Computed values

clean monoclinic ZrO2(-111) surface, surface Zr atom (bonded to 6 O, and to O of the adsorbate; 1.3 Å below the adsorbate-free surface's top heavy atom) beside intact adsorbed iPrOH, adsorbed at a surface density of 0.75 × 10¹⁴ per cm² / r2SCAN on r2SCAN+rVV10 geometries / Bader charge on Zr in the ground state 2.65 e / Zr Bader charge (core-hole state, incl. hole charge) 2.70 e